[HSE12] Co1 Ni1 Zr4 [I422, #97]: calculated E_gap = 0.00 eV
[MACE-MPA-0 (machine-learned potential)] Pb7SnS8 [Fm-3m]: G_VRH = 24.74 GPa, Hill Young's modulus E_H = 63.79 GPa, elastic stiffness c11 = 113.8 GPa, elastic stiffness c12 = 18.80 GPa, elastic stiffness c44 = 15.48 GPa, Poisson's ratio (Voigt–Reuss–Hill average) = 0.289
[r2SCAN-L] Cu1 Hf1 Li1 Sn4 Zr1 [Pmm2, #25]: power reflection coefficient at 589 nm = 53.12 %, refractive index at a wavelength of 589 nm = 3.526, extinction coefficient κ (λ = 589 nm) = 3.098, refractive index at a wavelength of 193 nm = 0.997, extinction coefficient κ (λ = 193 nm) = 2.541
[r²SCAN] Ag4 Ba2 In1 Si3 [P-4m2, #115]: cell length a = 4.573 angstrom, cell parameter along the c axis = 11.02 angstrom, ρ_calc = 6.522 g/cm^3, mean distance to the closest neighbouring atom = 2.822 angstrom
[HSE06] Mg1 Mo3 [Pm-3n, #223]: atomic volume = 15.5 Å^3/atom
[PBEsol] ordered Hf0.5Zr0.5IrCoIn [P-4m2, #115], (001) biaxial strain, ε = -2.4%: average in-plane stress (σ_xx + σ_yy)/2 (tensile > 0) = -2.395 GPa
[LAK] Ag1 Ca1 Pb2 Pd1 [I-4m2, #119]: atomic volume = 27.8 Å^3/atom
[r2SCANh] C6F6 [P21/c]: calculated minimum direct band gap = 4.550 eV
[optPBE-vdW] LaFe2C2 [I4/mmm]: density of electronic states g(E) within roughly 0.2 eV on either side of the Fermi level = 0.726 states/eV per atom
[HISS] C2 Cr1 Hf4 N3 [I4mm, #107] (remark: not the ground state): net magnetization = 0.25 μB/atom
[BEEF-vdW] ordered MnRu2Sb0.25As0.75 [Pm-3m, #221], uniaxially strained by -2.25% along [001]: atomic volume = 14.1 Å^3/atom
[r2SCAN+rVV10+SOC] Na3 Nb1 Se2 Te2 [Fmm2, #42]: enthalpy of formation = -0.95 eV per atom